[a mean-field microkinetic model on optB88-vdW//rev-vdW-DF2 (worse than guessing on published processes)] thermal ALD of TaN on N-terminated ε-TaN(10-11) from Ta(CH3)3Cl2, then H2, then NH3, doses: 10 Pa for 2 s then 100 Pa for 10 s then 100 Pa for 10 s, with 5 s purges (remark: this model missed its lab check; the model lacks some of a nitride's states, so a lack of growth may be false; growth from the precursor alone may be false; the model has no sink for the precursor's carbon, so any that stays limits growth; no growth of TaN; that may be false, as this functional puts deposition too far uphill): net growth per cycle of nitrogen at a deposition temperature of 200 °C = 0.010 atoms/nm², net growth per cycle of tantalum at a deposition temperature of 200 °C = 0.0062 atoms/nm²